DFT results

We ran PBE0-D3(BJ)/SMD//B3LYP-D4 on H3O⁺-assisted Ga–P bond oxidation by H2O2 in aqueous solution for the Ga(OH)2(H2O)-PH2 cluster model of GaP (3 further explicit waters, etchant at 1 mol/L, its parts already together, multistep oxidation) (remark: this method missed its lab check; the metal has fewer neighbors than in many solids, so may react far more easily than its film; the metal may hold too few waters; ωB97M-V's barriers on metals are below measured ones) and found that its ΔG‡(25 °C, largest rise from reactants or any earlier minimum) is 89.3 kJ/mol and its log10 of the per-bond transition state theory rate in s⁻¹ at 25 °C with 1 M preformed etchant complex is -2.9.

When the aqueous cleavage of the Si-Ge bond of Si(OSiH3)(GeH3)2-GeH3 (a cluster model of SiGe under its native oxide) by HF (3 further explicit waters, etchant at 1 mol/L, an alternative to the lowest path found, associative path) is calculated with r²SCAN-D4/SMD//B3LYP-D4 (remark: this method missed its lab check; ωB97M-V's barriers for Ge and SiGe are far above those from measured etch rates), the ΔG‡(25 °C, largest rise from reactants or any earlier minimum) is 83.3 kJ/mol.

We ran ωB97M-V/C-PCM//B3LYP-D4 on the aqueous cleavage of the Ge-Si bond of Ge(SiH3)(OH)2-SiH3 (a cluster model of SiGe) by HF2⁻ (4 further explicit waters, etchant at 1 mol/L, direct path with no adduct) (remark: this method missed its lab check; ωB97M-V's barriers for Ge and SiGe are far above those from measured etch rates) and found that its ΔG‡(25 °C, largest rise from reactants or any earlier minimum) is 133.1 kJ/mol and its per-bond log10 TST rate (rate in s⁻¹) for 1 M etchant at T = 25 °C is -10.5.

When HF-mediated Si–O bond scission in the SiO2 model cluster Si(OSiH3)F2-OSiH3 in water (3 further explicit waters, etchant at 1 mol/L, an alternative to the lowest path found, associative path) is calculated with ωB97M-V/C-PCM//B3LYP-D4 (remark: this method missed its lab check), the ΔG‡(25 °C, largest rise from reactants or any earlier minimum) is 69.6 kJ/mol.

When the aqueous cleavage of the Si-Ge bond of Si(OSiH3)2(GeH3)-GeH3 (a cluster model of SiGe under its native oxide) by F⁻ (3 further explicit waters, etchant at 1 mol/L, an alternative to the lowest path found, associative path) is calculated with ωB97M-V/SMD//B3LYP-D4 (remark: this method missed its lab check; ωB97M-V's barriers for Ge and SiGe are far above those from measured etch rates), the ΔG‡(25 °C, largest rise from reactants or any earlier minimum) is 52.8 kJ/mol.

We ran r²SCAN-D4/SMD//B3LYP-D4 on the aqueous cleavage of the Si-Si bond of Si(OH)3-SiH3 (a cluster model of silicon) by F⁻ with NH4⁺ (3 further explicit waters, etchant at 1 mol/L, its parts already together, associative path) (remark: this method missed its lab check) and found that its ΔG‡(25 °C, largest rise from reactants or any earlier minimum) is 55.1 kJ/mol and its log10 of the per-bond transition state theory rate in s⁻¹ at 25 °C with 1 M preformed etchant complex is 3.1.

When HF/H3O⁺-mediated cleavage of the Ge–N bond in aqueous solution (oxidised germanium nitride surface modelled as a Ge(OH)3-NH2 cluster) (3 further explicit waters, etchant at 1 mol/L, its parts already together, associative path) is calculated with ωB97M-V/C-PCM//B3LYP-D4 (remark: this method missed its lab check), the ΔG‡(25 °C, largest rise from reactants or any earlier minimum) is 57.6 kJ/mol and the log10 of the per-bond transition state theory rate in s⁻¹ at 25 °C with 1 M preformed etchant complex is 2.7.

When the aqueous cleavage of the Si-C bond of Si(OH)3-CH2Cl (a cluster model of a low-k film, as made or after a plasma) by HF (3 further explicit waters, etchant at 1 mol/L, associative path) is calculated with PBE0-D3(BJ)/SMD//B3LYP-D4 (remark: this method missed its lab check), the ΔG‡(25 °C, largest rise from reactants or any earlier minimum) is 143.3 kJ/mol and the per-bond log10 TST rate (rate in s⁻¹) for 1 M etchant at T = 25 °C is -12.3.

We ran ωB97M-V/SMD//B3LYP-D4 on the aqueous Ge(OH)3-OSiH3 + HF reaction (Ge–O cleavage, SiGe oxide cluster model) (3 further explicit waters, etchant at 1 mol/L, associative path) (remark: this method missed its lab check) and found that its ΔG‡(25 °C, largest rise from reactants or any earlier minimum) is 34.7 kJ/mol, its per-bond log10 TST rate (rate in s⁻¹) for 1 M etchant at T = 25 °C is 6.7 and its base-10 logarithm of the second-order rate constant per bond in L/(mol·s) from the Eyring equation at 25 °C and infinite dilution is 6.7.

When the rupture of the Si–N linkage of Si(NH2)3–N(SiH3)2 (a molecular model of silicon nitride) on reaction with the F⁻ ion in water (3 further explicit waters, etchant at 1 mol/L, associative path) is calculated with PBE0-D3(BJ)/SMD//B3LYP-D4 (remark: this method missed its lab check; ωB97M-V's Si-N barriers are far below those from measured etch rates), the ΔG‡(25 °C, largest rise from reactants or any earlier minimum) is 83.8 kJ/mol and the per-bond log10 TST rate (rate in s⁻¹) for 1 M etchant at T = 25 °C is -1.9.

When the aqueous cleavage of the Si-N bond of Si(NHSiH3)3-NH2 (a cluster model of silicon nitride) by HO2⁻ (keeping its O-O bond) (3 further explicit waters, etchant at 1 mol/L, associative path) is calculated with ωB97M-V/SMD//B3LYP-D4 (remark: this method missed its lab check; ωB97M-V's Si-N barriers are far below those from measured etch rates), the ΔG‡(25 °C, largest rise from reactants or any earlier minimum) is 51.0 kJ/mol, the per-bond log10 TST rate (rate in s⁻¹) for 1 M etchant at T = 25 °C is 3.9 and the base-10 logarithm of the second-order rate constant per bond in L/(mol·s) from the Eyring equation at 25 °C and infinite dilution is 3.9.

We ran ωB97M-V/SMD//B3LYP-D4 on neutral hydrolysis of the Si–C bond of the SiC or SiCO model cluster Si(OH)3-CH2SiH3 in water (2 further explicit waters, in pure water, an alternative to the lowest path found, associative path) (remark: this method missed its lab check) and found that its ΔG‡(25 °C, largest rise from reactants or any earlier minimum) is 192.4 kJ/mol.

We ran ωB97M-V/C-PCM//B3LYP-D4 on the aqueous cleavage of the Ta-O bond of TaO(OH)2-OTaO(OH)2 (a cluster model of Ta2O5) by two HF (3 further explicit waters, etchant at 1 mol/L, its parts already together, a path on which the metal first binds the new group) (remark: this method missed its lab check; the metal has fewer neighbors than in many solids, so may react far more easily than its film; the metal may hold too few waters; ωB97M-V's barriers on metals are below measured ones; forms with a further bridge, which can be much lower, were left out) and found that its ΔG‡(25 °C, largest rise from reactants or any earlier minimum) is 95.4 kJ/mol and its log10 of the per-bond transition state theory rate in s⁻¹ at 25 °C with 1 M preformed etchant complex is -3.9.

We ran DLPNO-CCSD(T)/CBS//B3LYP-D4 plus ωB97M-V/SMD solvation on the aqueous cleavage of the Si-H bond of SiHF2-H by HF (3 further explicit waters, etchant at 1 mol/L, associative path) (remark: this method missed its lab check) and found that its ΔG‡(25 °C, largest rise from reactants or any earlier minimum) is 60.9 kJ/mol and its per-bond log10 TST rate (rate in s⁻¹) for 1 M etchant at T = 25 °C is 2.1.

When the Si(NH2)3-NH2 + HF reaction in water (Si–N bond breaking, silicon nitride cluster model) (3 further explicit waters, etchant at 1 mol/L, an alternative to the lowest path found, associative path) is calculated with ωB97M-V/C-PCM//B3LYP-D4 (remark: this method missed its lab check; ωB97M-V's Si-N barriers are far below those from measured etch rates), the ΔG‡(25 °C, largest rise from reactants or any earlier minimum) is 19.0 kJ/mol.

We ran LC-ωPBE-D3(BJ)/SMD//B3LYP-D4 on the aqueous cleavage of the Si-Si bond of SiF-Si under the dimer of a nine-atom cage cut from Si(100) and capped with H (a cluster model of silicon) by HF (3 further explicit waters, etchant at 1 mol/L, an alternative to the lowest path found, associative path) (remark: this method missed its lab check; the vibrations don't confirm a saddle) and found that its ΔG‡(25 °C, largest rise from reactants or any earlier minimum) is 107.5 kJ/mol.